Relaxed structures from a DFT study of an adlayer of atomic O on Si/Ti-terminated Ti5Si3(0001)

They can include metastable forms and reference structures, such as a clean host or a free molecule. Learned potentials proposed many of the starting structures, and made any amorphous part.

A slab (O18Si36Ti54, net moment 0.9 μB), relaxed in rev-vdW-DF2 with the first 48 atoms held:
108
Lattice="12.894 0 0 -6.447 11.1665 0 0 0 22.5" pbc="T T F"
Si 6.447 0.807 6
Si 2.525 1.458 6
Si 10.369 1.458 6
Ti 0 1.858 6
Ti 4.838 2.793 6
Ti 8.056 2.793 6
Si 0 4.529 6
Si 3.922 5.18 6
Si 8.972 5.18 6
Ti 6.447 5.58 6
Ti -1.609 6.515 6
Ti 1.609 6.515 6
Si 6.447 8.251 6
Si -2.525 8.902 6
Si 2.525 8.902 6
Ti 0 9.303 6
Ti -4.838 10.237 6
Ti 4.838 10.237 6
Ti 4.298 0 7.276
Ti 8.596 0 7.276
Ti -2.149 3.722 7.276
Ti 2.149 3.722 7.276
Ti -4.298 7.444 7.276
Ti 4.298 7.444 7.276
Ti 1.609 0.929 8.552
Ti 11.285 0.929 8.552
Ti 6.447 1.864 8.552
Si 3.922 2.264 8.552
Si 8.972 2.264 8.552
Si 0 2.915 8.552
Ti 4.838 4.651 8.552
Ti 8.056 4.651 8.552
Ti 0 5.586 8.552
Si -2.525 5.987 8.552
Si 2.525 5.987 8.552
Si 6.447 6.637 8.552
Ti -1.609 8.373 8.552
Ti 1.609 8.373 8.552
Ti 6.447 9.308 8.552
Si -3.922 9.709 8.552
Si 3.922 9.709 8.552
Si 0 10.36 8.552
Ti 4.298 0 9.829
Ti 8.596 0 9.829
Ti -2.149 3.722 9.829
Ti 2.149 3.722 9.829
Ti -4.298 7.444 9.829
Ti 4.298 7.444 9.829
Si 9.018 5.195 11.032
Si 6.407 0.727 11.075
Si 2.594 1.506 11.107
Si 10.308 1.512 11.122
Ti -0.005 1.767 11.096
Ti 4.876 2.834 11.075
Ti 7.965 2.826 11.06
Si -0.012 4.439 11.069
Si 3.862 5.229 11.082
Ti 6.435 5.547 11.096
Ti -1.563 6.517 11.12
Ti 1.553 6.525 11.082
Si 6.458 8.195 11.066
Si -2.556 8.923 11.089
Si 2.606 8.931 11.063
Ti 0.019 9.24 11.11
Ti -4.835 10.258 11.114
Ti 4.913 10.299 11.101
O 6.468 3.724 12.276
O 0.01 7.398 12.299
O -6.408 11.114 12.261
Ti 8.565 0.043 12.404
Ti 8.625 7.358 12.378
Ti 2.08 3.775 12.482
Ti 10.693 3.808 12.474
Ti 4.383 7.506 12.506
Ti -2.216 11.128 12.626
Ti 1.457 0.808 13.52
Ti 6.373 1.949 13.496
Ti 5.012 4.617 13.46
Ti 8.012 4.601 13.506
Si 2.788 5.966 13.546
Ti 1.534 8.25 13.484
Ti -1.478 8.309 13.547
Si 3.666 9.694 13.546
Si 8.904 2.264 13.585
Si 3.74 2.399 13.604
Si -0.152 2.939 13.564
Ti 0.093 5.683 13.576
Ti 6.306 9.416 13.552
Si 0.025 10.447 13.562
Si -2.625 6.067 13.703
Si 6.633 6.722 13.653
Si -4.008 9.434 13.655
Ti 11.016 0.947 13.994
O 7.449 0.504 14.218
O 3.278 0.916 14.2
O 0.944 4.057 14.201
O 9.805 4.567 14.289
O 5.512 7.806 14.253
O -2.49 9.742 14.278
O -0.052 1.574 14.584
O 5.057 2.871 14.599
O 6.505 5.328 14.627
O -1.312 6.605 14.645
O 1.585 6.608 14.619
O 0.107 9.119 14.599
O -5.139 10.249 14.628
O 4.88 10.314 14.65
O 9.782 1.794 14.974

A slab (O21Si36Ti54, net moment 1 μB), relaxed in rev-vdW-DF2 with the first 48 atoms held:
111
Lattice="12.894 0 0 -6.447 11.1665 0 0 0 22.5" pbc="T T F"
Si 6.447 0.807 6
Si 2.525 1.458 6
Si 10.369 1.458 6
Ti 0 1.858 6
Ti 4.838 2.793 6
Ti 8.056 2.793 6
Si 0 4.529 6
Si 3.922 5.18 6
Si 8.972 5.18 6
Ti 6.447 5.58 6
Ti -1.609 6.515 6
Ti 1.609 6.515 6
Si 6.447 8.251 6
Si -2.525 8.902 6
Si 2.525 8.902 6
Ti 0 9.303 6
Ti -4.838 10.237 6
Ti 4.838 10.237 6
Ti 4.298 0 7.276
Ti 8.596 0 7.276
Ti -2.149 3.722 7.276
Ti 2.149 3.722 7.276
Ti -4.298 7.444 7.276
Ti 4.298 7.444 7.276
Ti 1.609 0.929 8.552
Ti 11.285 0.929 8.552
Ti 6.447 1.864 8.552
Si 3.922 2.264 8.552
Si 8.972 2.264 8.552
Si 0 2.915 8.552
Ti 4.838 4.651 8.552
Ti 8.056 4.651 8.552
Ti 0 5.586 8.552
Si -2.525 5.987 8.552
Si 2.525 5.987 8.552
Si 6.447 6.637 8.552
Ti -1.609 8.373 8.552
Ti 1.609 8.373 8.552
Ti 6.447 9.308 8.552
Si -3.922 9.709 8.552
Si 3.922 9.709 8.552
Si 0 10.36 8.552
Ti 4.298 0 9.829
Ti 8.596 0 9.829
Ti -2.149 3.722 9.829
Ti 2.149 3.722 9.829
Ti -4.298 7.444 9.829
Ti 4.298 7.444 9.829
Si 10.351 1.481 10.929
Ti 7.979 2.825 11.05
Si 6.435 0.744 11.107
Si 2.616 1.499 11.086
Ti 0.028 1.739 11.076
Ti 4.892 2.836 11.073
Si -0.064 4.419 11.07
Si 3.861 5.233 11.087
Si 9.031 5.163 11.084
Ti 6.443 5.536 11.107
Ti -1.576 6.51 11.091
Ti 1.555 6.532 11.118
Si 6.45 8.181 11.074
Si -2.538 8.932 11.081
Si 2.604 8.965 11.073
Ti 0.027 9.246 11.098
Ti -4.809 10.244 11.081
Ti 4.946 10.287 11.062
O -6.345 11.137 12.203
O 6.442 3.739 12.274
Ti -4.227 7.403 12.337
O -0.037 7.417 12.295
Ti 2.032 3.747 12.426
Ti 8.691 0.381 12.458
Ti 10.575 3.46 12.554
Ti -2.194 11.132 12.639
Ti 4.312 7.511 12.672
Ti 1.504 0.804 13.506
Ti 6.347 2.054 13.509
Ti 4.94 4.682 13.517
Ti -0.085 5.622 13.483
Si 2.516 5.885 13.537
Ti 1.501 8.307 13.494
Ti 6.408 9.489 13.456
Si 3.837 10.036 13.497
Si 0.085 10.532 13.496
Si 3.716 2.42 13.556
Si -0.155 2.858 13.551
Ti 7.957 4.468 13.57
Si -2.691 5.934 13.555
Si 6.713 6.732 13.604
Ti -1.523 8.279 13.552
Si -3.955 9.407 13.7
O 3.294 0.945 14.199
O 0.85 4.066 14.162
O 9.788 4.401 14.189
O 5.709 7.909 14.211
O 3.229 8.618 14.152
O 3.993 6.14 14.253
O -2.426 9.796 14.267
O 7.547 0.584 14.356
O 1.371 6.598 14.546
O 0.094 9.196 14.546
O 4.971 2.961 14.578
O 6.524 5.376 14.597
O -1.462 6.537 14.582
O -5.073 10.261 14.642
O 5.062 10.448 14.636
Ti 11.16 1.119 14.746
O 0.115 1.621 14.741
Si 8.781 1.785 14.652
O 7.664 2.969 14.857
O 9.8 1.513 15.921

A slab (O21Si36Ti54, net moment 1 μB), relaxed in rev-vdW-DF2 with the first 48 atoms held:
111
Lattice="12.894 0 0 -6.447 11.1665 0 0 0 22.5" pbc="T T F"
Si 6.447 0.807 6
Si 2.525 1.458 6
Si 10.369 1.458 6
Ti 0 1.858 6
Ti 4.838 2.793 6
Ti 8.056 2.793 6
Si 0 4.529 6
Si 3.922 5.18 6
Si 8.972 5.18 6
Ti 6.447 5.58 6
Ti -1.609 6.515 6
Ti 1.609 6.515 6
Si 6.447 8.251 6
Si -2.525 8.902 6
Si 2.525 8.902 6
Ti 0 9.303 6
Ti -4.838 10.237 6
Ti 4.838 10.237 6
Ti 4.298 0 7.276
Ti 8.596 0 7.276
Ti -2.149 3.722 7.276
Ti 2.149 3.722 7.276
Ti -4.298 7.444 7.276
Ti 4.298 7.444 7.276
Ti 1.609 0.929 8.552
Ti 11.285 0.929 8.552
Ti 6.447 1.864 8.552
Si 3.922 2.264 8.552
Si 8.972 2.264 8.552
Si 0 2.915 8.552
Ti 4.838 4.651 8.552
Ti 8.056 4.651 8.552
Ti 0 5.586 8.552
Si -2.525 5.987 8.552
Si 2.525 5.987 8.552
Si 6.447 6.637 8.552
Ti -1.609 8.373 8.552
Ti 1.609 8.373 8.552
Ti 6.447 9.308 8.552
Si -3.922 9.709 8.552
Si 3.922 9.709 8.552
Si 0 10.36 8.552
Ti 4.298 0 9.829
Ti 8.596 0 9.829
Ti -2.149 3.722 9.829
Ti 2.149 3.722 9.829
Ti -4.298 7.444 9.829
Ti 4.298 7.444 9.829
Si 10.346 1.474 10.916
Ti 7.966 2.822 11.049
Si 6.443 0.742 11.094
Si 2.6 1.505 11.065
Ti 0.016 1.746 11.074
Ti 4.878 2.833 11.082
Si -0.052 4.429 11.066
Si 3.856 5.232 11.089
Si 9.023 5.154 11.085
Ti 6.441 5.517 11.1
Ti -1.573 6.532 11.096
Ti 1.553 6.541 11.114
Si 6.458 8.167 11.088
Si -2.537 8.935 11.081
Si 2.601 8.973 11.076
Ti 0.03 9.256 11.108
Ti -4.81 10.243 11.085
Ti 4.959 10.283 11.077
O -6.326 11.157 12.218
O 6.424 3.711 12.276
O -0.06 7.427 12.3
Ti 2.053 3.716 12.445
Ti -4.192 7.394 12.439
Ti 4.274 0.035 12.503
Ti 8.689 0.417 12.53
Ti 10.582 3.425 12.501
Ti 4.297 7.536 12.668
Ti 1.534 0.903 13.49
Si -0.17 2.882 13.547
Ti 7.894 4.557 13.493
Ti 4.934 4.677 13.527
Ti -0.099 5.612 13.482
Si -2.649 5.75 13.502
Si 2.512 5.875 13.53
Ti 1.457 8.271 13.504
Ti 6.47 9.507 13.465
Si 3.885 10.054 13.518
Si -0.059 10.491 13.55
Ti 6.443 2.03 13.571
Si 3.752 2.385 13.586
Si 6.649 6.753 13.571
Ti -1.571 8.294 13.574
Si -3.815 9.662 13.565
O 3.172 8.669 14.132
O 7.494 0.472 14.167
O 3.373 0.864 14.191
O 0.852 4.068 14.165
O 3.985 6.16 14.239
O 5.687 7.948 14.209
O -3.394 8.171 14.217
O 9.71 4.262 14.376
O 1.359 6.574 14.548
O 5.007 2.947 14.586
O 6.49 5.41 14.599
O -1.515 6.429 14.563
O 0.005 9.115 14.576
O -4.996 10.303 14.578
O 0.138 1.63 14.721
Si 9.262 2.595 14.663
O 5.08 10.42 14.698
Ti 11.205 1.102 14.765
O 7.68 2.982 14.848
O 10.084 1.953 15.944

A slab (O21Si36Ti54, net moment 1 μB), relaxed in rev-vdW-DF2 with the first 48 atoms held:
111
Lattice="12.894 0 0 -6.447 11.1665 0 0 0 22.5" pbc="T T F"
Si 6.447 0.807 6
Si 2.525 1.458 6
Si 10.369 1.458 6
Ti 0 1.858 6
Ti 4.838 2.793 6
Ti 8.056 2.793 6
Si 0 4.529 6
Si 3.922 5.18 6
Si 8.972 5.18 6
Ti 6.447 5.58 6
Ti -1.609 6.515 6
Ti 1.609 6.515 6
Si 6.447 8.251 6
Si -2.525 8.902 6
Si 2.525 8.902 6
Ti 0 9.303 6
Ti -4.838 10.237 6
Ti 4.838 10.237 6
Ti 4.298 0 7.276
Ti 8.596 0 7.276
Ti -2.149 3.722 7.276
Ti 2.149 3.722 7.276
Ti -4.298 7.444 7.276
Ti 4.298 7.444 7.276
Ti 1.609 0.929 8.552
Ti 11.285 0.929 8.552
Ti 6.447 1.864 8.552
Si 3.922 2.264 8.552
Si 8.972 2.264 8.552
Si 0 2.915 8.552
Ti 4.838 4.651 8.552
Ti 8.056 4.651 8.552
Ti 0 5.586 8.552
Si -2.525 5.987 8.552
Si 2.525 5.987 8.552
Si 6.447 6.637 8.552
Ti -1.609 8.373 8.552
Ti 1.609 8.373 8.552
Ti 6.447 9.308 8.552
Si -3.922 9.709 8.552
Si 3.922 9.709 8.552
Si 0 10.36 8.552
Ti 4.298 0 9.829
Ti 8.596 0 9.829
Ti -2.149 3.722 9.829
Ti 2.149 3.722 9.829
Ti -4.298 7.444 9.829
Ti 4.298 7.444 9.829
Si 10.345 1.467 10.921
Si 6.44 0.75 11.107
Si 2.595 1.505 11.081
Ti 0.018 1.727 11.073
Ti 4.883 2.841 11.085
Ti 7.982 2.831 11.057
Si -0.041 4.411 11.079
Si 3.865 5.244 11.084
Si 9.04 5.171 11.081
Ti 6.454 5.539 11.087
Ti -1.558 6.504 11.099
Ti 1.56 6.528 11.122
Si 6.46 8.176 11.074
Si -2.548 8.917 11.074
Si 2.587 8.974 11.061
Ti 0.012 9.249 11.08
Ti -4.818 10.241 11.084
Ti 4.941 10.271 11.076
O -6.36 11.098 12.214
O 6.453 3.762 12.276
O -0.011 7.456 12.288
Ti -4.242 7.39 12.361
Ti 8.69 0.35 12.463
Ti 10.508 3.419 12.549
Ti 2.087 3.801 12.541
Ti 4.3 7.578 12.574
Ti -2.218 11.079 12.614
Ti 1.485 0.793 13.502
Ti 6.381 2.071 13.492
Si 3.787 2.295 13.472
Si -0.19 2.815 13.498
Ti 4.949 4.7 13.506
Ti 0.015 5.729 13.512
Ti -1.514 8.3 13.541
Ti 1.487 8.44 13.467
Ti 6.398 9.45 13.485
Si 3.825 10.023 13.531
Si 0.068 10.584 13.492
Ti 7.965 4.536 13.568
Si -2.643 5.941 13.552
Si 2.651 6.076 13.582
Si 6.636 6.735 13.551
Si -3.968 9.384 13.726
O 0.704 4.084 14.124
O 3.271 0.892 14.184
O 9.806 4.421 14.187
O 3.136 4.606 14.208
O 5.597 7.865 14.193
O 3.242 8.58 14.162
O -2.44 9.779 14.282
O 7.57 0.63 14.355
O 4.956 2.898 14.525
O 0.092 9.252 14.55
Si 8.797 1.839 14.64
O 6.432 5.393 14.582
O -1.426 6.566 14.589
O 1.434 6.699 14.564
O 0.104 1.613 14.721
O -5.09 10.25 14.65
O 5.053 10.43 14.667
Ti 11.152 1.109 14.765
O 7.671 3.02 14.837
O 9.792 1.539 15.924

A slab (O21Si36Ti54, net moment 1 μB), relaxed in rev-vdW-DF2 with the first 48 atoms held:
111
Lattice="12.894 0 0 -6.447 11.1665 0 0 0 22.5" pbc="T T F"
Si 6.447 0.807 6
Si 2.525 1.458 6
Si 10.369 1.458 6
Ti 0 1.858 6
Ti 4.838 2.793 6
Ti 8.056 2.793 6
Si 0 4.529 6
Si 3.922 5.18 6
Si 8.972 5.18 6
Ti 6.447 5.58 6
Ti -1.609 6.515 6
Ti 1.609 6.515 6
Si 6.447 8.251 6
Si -2.525 8.902 6
Si 2.525 8.902 6
Ti 0 9.303 6
Ti -4.838 10.237 6
Ti 4.838 10.237 6
Ti 4.298 0 7.276
Ti 8.596 0 7.276
Ti -2.149 3.722 7.276
Ti 2.149 3.722 7.276
Ti -4.298 7.444 7.276
Ti 4.298 7.444 7.276
Ti 1.609 0.929 8.552
Ti 11.285 0.929 8.552
Ti 6.447 1.864 8.552
Si 3.922 2.264 8.552
Si 8.972 2.264 8.552
Si 0 2.915 8.552
Ti 4.838 4.651 8.552
Ti 8.056 4.651 8.552
Ti 0 5.586 8.552
Si -2.525 5.987 8.552
Si 2.525 5.987 8.552
Si 6.447 6.637 8.552
Ti -1.609 8.373 8.552
Ti 1.609 8.373 8.552
Ti 6.447 9.308 8.552
Si -3.922 9.709 8.552
Si 3.922 9.709 8.552
Si 0 10.36 8.552
Ti 4.298 0 9.829
Ti 8.596 0 9.829
Ti -2.149 3.722 9.829
Ti 2.149 3.722 9.829
Ti -4.298 7.444 9.829
Ti 4.298 7.444 9.829
Si -2.567 8.915 10.913
Si 6.428 0.727 11.033
Ti 4.907 2.846 11.038
Ti 7.987 2.844 11.047
Ti 1.598 6.514 11.047
Si 2.548 1.485 11.07
Si 10.287 1.508 11.091
Ti -0.025 1.786 11.14
Si 0.025 4.43 11.097
Si 3.867 5.199 11.101
Si 9.041 5.251 11.069
Ti -1.509 6.554 11.062
Si 6.467 8.217 11.068
Si 2.574 8.924 11.064
Ti -0.002 9.211 11.084
Ti -4.94 10.284 11.06
Ti 4.86 10.259 11.101
Ti 6.466 5.611 11.185
O 0.058 7.445 12.204
O 6.442 3.754 12.269
O 6.418 11.113 12.335
Ti 4.397 7.423 12.454
Ti -4.247 7.772 12.496
Ti -2.475 10.853 12.486
Ti 2.162 3.663 12.582
Ti -2.093 3.852 12.567
Ti 1.994 11.118 12.561
Si 3.964 1.984 13.348
Ti 1.489 0.941 13.422
Si 9.145 2.165 13.426
Ti -0.016 5.847 13.449
Si 3.84 9.609 13.436
Ti 6.486 1.982 13.469
Ti 4.877 4.484 13.536
Ti 8.004 4.489 13.487
Si -2.596 6.283 13.501
Ti 1.46 8.344 13.488
Si -0.348 10.307 13.539
Ti 11.311 0.833 13.571
Si 2.647 6.06 13.557
Si 6.557 6.661 13.726
Ti 6.478 9.375 13.714
O 9.739 4.814 14.117
O 7.078 0.351 14.155
Si -0.224 2.753 14.228
O 3.099 4.583 14.227
O 5.343 7.734 14.196
O 7.677 7.884 14.227
O 2.374 9.844 14.181
O 1.405 2.676 14.34
O -0.705 4.285 14.271
O 5.004 2.711 14.54
O 7.975 2.818 14.537
Si -3.694 10.165 14.497
O 6.472 5.258 14.615
O 1.41 6.66 14.579
O 4.917 10.259 14.55
O -1.447 6.699 14.71
O -0.063 9.062 14.695
Ti -1.846 8.523 14.825
O -5.279 10.596 14.788
O 11.912 1.677 15.177
O -3.055 9.437 15.852

A slab (O26Si36Ti54, net moment 0.7 μB), relaxed in rev-vdW-DF2 with the first 48 atoms held:
116
Lattice="12.894 0 0 -6.447 11.1665 0 0 0 22.5" pbc="T T F"
Si 6.447 0.807 6
Si 2.525 1.458 6
Si 10.369 1.458 6
Ti 0 1.858 6
Ti 4.838 2.793 6
Ti 8.056 2.793 6
Si 0 4.529 6
Si 3.922 5.18 6
Si 8.972 5.18 6
Ti 6.447 5.58 6
Ti -1.609 6.515 6
Ti 1.609 6.515 6
Si 6.447 8.251 6
Si -2.525 8.902 6
Si 2.525 8.902 6
Ti 0 9.303 6
Ti -4.838 10.237 6
Ti 4.838 10.237 6
Ti 4.298 0 7.276
Ti 8.596 0 7.276
Ti -2.149 3.722 7.276
Ti 2.149 3.722 7.276
Ti -4.298 7.444 7.276
Ti 4.298 7.444 7.276
Ti 1.609 0.929 8.552
Ti 11.285 0.929 8.552
Ti 6.447 1.864 8.552
Si 3.922 2.264 8.552
Si 8.972 2.264 8.552
Si 0 2.915 8.552
Ti 4.838 4.651 8.552
Ti 8.056 4.651 8.552
Ti 0 5.586 8.552
Si -2.525 5.987 8.552
Si 2.525 5.987 8.552
Si 6.447 6.637 8.552
Ti -1.609 8.373 8.552
Ti 1.609 8.373 8.552
Ti 6.447 9.308 8.552
Si -3.922 9.709 8.552
Si 3.922 9.709 8.552
Si 0 10.36 8.552
Ti 4.298 0 9.829
Ti 8.596 0 9.829
Ti -2.149 3.722 9.829
Ti 2.149 3.722 9.829
Ti -4.298 7.444 9.829
Ti 4.298 7.444 9.829
Si 10.355 1.447 10.817
Si -0.02 4.447 11.026
Si 9.018 5.183 11.028
Ti 1.507 6.575 11.025
Si 6.427 0.77 11.101
Si 2.558 1.521 11.106
Ti -0.025 1.687 11.107
Ti 4.878 2.841 11.117
Ti 8.037 2.807 11.142
Si 3.85 5.262 11.089
Ti 6.443 5.498 11.07
Ti -1.557 6.544 11.095
Si 6.426 8.139 11.088
Si -2.545 8.949 11.081
Si 2.583 8.942 11.085
Ti 0.009 9.279 11.118
Ti -4.804 10.2 11.106
Ti 4.901 10.251 11.071
O -6.325 11.015 12.112
O 6.493 3.687 12.341
O -0.044 7.461 12.28
Ti 8.613 0.302 12.44
Ti 2.061 3.881 12.36
Ti -4.223 7.437 12.403
Ti 4.183 0.074 12.67
Ti -1.812 3.448 12.734
Ti 4.195 7.42 12.698
O 9.389 2.241 13.008
O -0.67 1.84 13.17
Ti 0.044 5.692 13.44
Si -2.563 5.866 13.432
Ti 6.327 9.506 13.436
Ti 1.309 1.033 13.456
Ti 7.987 4.625 13.494
Ti 4.98 4.722 13.476
Si 6.602 6.76 13.475
Si 3.823 10.028 13.509
Si 0.122 10.37 13.455
Si 3.675 2.545 13.59
Ti 1.486 8.16 13.566
Ti -1.648 8.351 13.691
Ti 6.393 2.058 13.758
Si -4.055 9.587 13.8
O 5.632 0.414 14.112
O 9.845 4.411 14.1
O 3.144 1.114 14.195
O 5.625 7.916 14.186
O -3.648 7.994 14.226
O 3.2 8.597 14.16
O -2.504 9.98 14.231
O 8.011 0.752 14.386
O 3.878 6.006 14.43
O -0.478 4.075 14.455
Si 2.374 5.365 14.514
O -1.491 6.578 14.514
Si 8.952 2.081 14.639
O 4.954 3.04 14.616
O 6.556 5.451 14.554
O 0.018 9.088 14.55
O -5.219 10.403 14.632
Si 1.007 3.349 14.741
O 4.988 10.567 14.67
O 1.289 6.635 14.758
Ti 11.832 1.216 14.931
O 7.724 3.136 14.859
O 0.627 1.861 15.449
O 10.237 1.936 15.584
O 1.993 4.264 15.737

A slab (O26Si36Ti54, net moment 0.9 μB), relaxed in rev-vdW-DF2 with the first 48 atoms held:
116
Lattice="12.894 0 0 -6.447 11.1665 0 0 0 22.5" pbc="T T F"
Si 6.447 0.807 6
Si 2.525 1.458 6
Si 10.369 1.458 6
Ti 0 1.858 6
Ti 4.838 2.793 6
Ti 8.056 2.793 6
Si 0 4.529 6
Si 3.922 5.18 6
Si 8.972 5.18 6
Ti 6.447 5.58 6
Ti -1.609 6.515 6
Ti 1.609 6.515 6
Si 6.447 8.251 6
Si -2.525 8.902 6
Si 2.525 8.902 6
Ti 0 9.303 6
Ti -4.838 10.237 6
Ti 4.838 10.237 6
Ti 4.298 0 7.276
Ti 8.596 0 7.276
Ti -2.149 3.722 7.276
Ti 2.149 3.722 7.276
Ti -4.298 7.444 7.276
Ti 4.298 7.444 7.276
Ti 1.609 0.929 8.552
Ti 11.285 0.929 8.552
Ti 6.447 1.864 8.552
Si 3.922 2.264 8.552
Si 8.972 2.264 8.552
Si 0 2.915 8.552
Ti 4.838 4.651 8.552
Ti 8.056 4.651 8.552
Ti 0 5.586 8.552
Si -2.525 5.987 8.552
Si 2.525 5.987 8.552
Si 6.447 6.637 8.552
Ti -1.609 8.373 8.552
Ti 1.609 8.373 8.552
Ti 6.447 9.308 8.552
Si -3.922 9.709 8.552
Si 3.922 9.709 8.552
Si 0 10.36 8.552
Ti 4.298 0 9.829
Ti 8.596 0 9.829
Ti -2.149 3.722 9.829
Ti 2.149 3.722 9.829
Ti -4.298 7.444 9.829
Ti 4.298 7.444 9.829
Si 10.334 1.441 10.881
Si 3.838 5.217 10.921
Si 9.04 5.204 11.038
Ti 1.541 6.582 11.035
Si 2.559 8.937 11.042
Si 6.43 0.771 11.092
Si 2.55 1.556 11.114
Ti -0.033 1.694 11.127
Ti 8.082 2.795 11.103
Ti 4.899 2.868 11.149
Si 0.024 4.462 11.052
Ti -1.541 6.556 11.058
Si 6.436 8.143 11.081
Si -2.561 8.949 11.083
Ti -0.005 9.255 11.094
Ti -4.81 10.217 11.111
Ti 4.894 10.242 11.084
Ti 6.444 5.45 11.186
O -6.334 11.003 12.12
O 6.633 3.643 12.341
O -0.035 7.433 12.274
Ti 8.593 0.141 12.418
Ti -4.262 7.456 12.4
Ti 2.167 4.138 12.522
Ti 4.209 7.443 12.52
Ti 4.185 0.136 12.681
Ti -1.768 3.53 12.693
O 5.356 5.906 13.026
O -0.699 1.82 13.166
O 9.325 2.808 13.204
Si -2.616 5.807 13.383
Ti 6.322 9.456 13.447
Si 0.055 10.292 13.423
Ti 1.322 1.046 13.462
Ti 8.126 4.519 13.55
Ti -0.021 5.712 13.476
Si 3.786 9.907 13.531
Si 3.777 2.655 13.576
Ti 1.476 8.099 13.579
Ti 6.464 2.064 13.692
Si 6.73 6.771 13.746
Ti -1.724 8.294 13.694
Si -4.057 9.639 13.763
O 5.696 0.42 14.1
O 3.281 8.358 14.081
O 8.114 0.836 14.234
O 3.17 1.222 14.157
O -3.699 8.046 14.232
O -2.503 10.005 14.21
O -0.702 4.033 14.422
O 5.766 7.936 14.419
O -1.569 6.555 14.533
O -0.026 9.027 14.527
O -5.227 10.444 14.606
Si 8.955 2.145 14.711
O 5.03 3.072 14.711
Si 0.816 3.363 14.73
Ti 4.951 4.95 14.703
O 4.942 10.488 14.675
Ti 11.788 1.137 14.89
O 6.835 5.505 14.867
O 1.237 6.649 14.88
O 7.725 3.153 15.046
Si 2.259 5.335 14.966
O 0.548 1.815 15.402
O 10.254 1.929 15.611
O 3.702 5.732 15.723
O 1.551 4.196 15.965

A slab (O26Si36Ti54, net moment 0.9 μB), relaxed in rev-vdW-DF2 with the first 48 atoms held:
116
Lattice="12.894 0 0 -6.447 11.1665 0 0 0 22.5" pbc="T T F"
Si 6.447 0.807 6
Si 2.525 1.458 6
Si 10.369 1.458 6
Ti 0 1.858 6
Ti 4.838 2.793 6
Ti 8.056 2.793 6
Si 0 4.529 6
Si 3.922 5.18 6
Si 8.972 5.18 6
Ti 6.447 5.58 6
Ti -1.609 6.515 6
Ti 1.609 6.515 6
Si 6.447 8.251 6
Si -2.525 8.902 6
Si 2.525 8.902 6
Ti 0 9.303 6
Ti -4.838 10.237 6
Ti 4.838 10.237 6
Ti 4.298 0 7.276
Ti 8.596 0 7.276
Ti -2.149 3.722 7.276
Ti 2.149 3.722 7.276
Ti -4.298 7.444 7.276
Ti 4.298 7.444 7.276
Ti 1.609 0.929 8.552
Ti 11.285 0.929 8.552
Ti 6.447 1.864 8.552
Si 3.922 2.264 8.552
Si 8.972 2.264 8.552
Si 0 2.915 8.552
Ti 4.838 4.651 8.552
Ti 8.056 4.651 8.552
Ti 0 5.586 8.552
Si -2.525 5.987 8.552
Si 2.525 5.987 8.552
Si 6.447 6.637 8.552
Ti -1.609 8.373 8.552
Ti 1.609 8.373 8.552
Ti 6.447 9.308 8.552
Si -3.922 9.709 8.552
Si 3.922 9.709 8.552
Si 0 10.36 8.552
Ti 4.298 0 9.829
Ti 8.596 0 9.829
Ti -2.149 3.722 9.829
Ti 2.149 3.722 9.829
Ti -4.298 7.444 9.829
Ti 4.298 7.444 9.829
Si 10.353 1.449 10.811
Si 3.796 5.229 10.998
Ti 1.518 6.591 11.028
Si 2.562 8.951 11.035
Si 6.442 0.783 11.091
Si 2.563 1.53 11.122
Ti -0.02 1.698 11.101
Ti 8.053 2.8 11.133
Ti 4.891 2.865 11.123
Si 0.01 4.441 11.071
Si 9.005 5.201 11.063
Ti 6.436 5.482 11.103
Ti -1.554 6.53 11.108
Si 6.45 8.182 11.052
Si -2.554 8.94 11.073
Ti -0.004 9.269 11.114
Ti -4.805 10.23 11.1
Ti 4.899 10.26 11.072
O -6.346 11.019 12.11
O -0.051 7.443 12.284
Ti 8.633 0.281 12.433
O 6.503 3.676 12.422
Ti -4.25 7.493 12.438
Ti 2.164 3.928 12.489
Ti 4.264 7.556 12.554
Ti -2.173 11.157 12.575
Ti -1.87 3.468 12.73
O 5.501 6.061 12.895
O 9.303 2.284 13.008
O -0.71 1.86 13.139
Ti 1.253 1.076 13.445
Si -2.602 5.889 13.447
Ti 6.347 9.496 13.448
Si 3.605 2.221 13.513
Ti 0.013 5.675 13.467
Ti 1.489 8.099 13.549
Si 3.809 10.001 13.524
Si 0.18 10.334 13.455
Ti 7.973 4.625 13.591
Ti 6.379 2.024 13.739
Ti -1.667 8.39 13.73
Ti 4.596 4.576 13.792
Si -4.043 9.686 13.771
Si 6.714 6.863 13.852
O 5.664 0.373 14.076
O 9.824 4.419 14.122
O 3.252 8.475 14.065
O -3.629 8.091 14.239
O -2.516 10.096 14.242
O 8.009 0.719 14.377
O -0.598 4.053 14.426
O 5.675 8.008 14.417
O -1.516 6.599 14.522
Si 8.915 2.061 14.648
O 4.852 2.854 14.627
O 0.041 9.063 14.556
O -5.204 10.49 14.616
Si 0.885 3.34 14.75
O 4.962 10.536 14.681
Si 2.316 5.29 14.814
O 1.299 6.618 14.798
Ti 11.773 1.185 14.89
O 7.672 3.088 14.893
O 6.96 5.583 14.854
O 3.88 5.634 15.136
O 0.561 1.81 15.413
O 10.206 1.93 15.58
O 1.688 4.202 15.92
